AuY4Zn [P4/mmm] was studied in HSE06, where its density of states N(E) averaged over approximately E_F ± 0.2 eV equals 0.737 states/eV per atom.

CuCo5 [Cmmm] (+1.5% biaxial strain in the (100) plane) was studied in LDA, where its density of states N(E) averaged over approximately E_F ± 0.2 eV equals 1.145 states/eV per atom, its spin polarization near the Fermi level equals -70.05 % and its highest spin magnetic moment among all atomic sites equals 1.622 μ_B.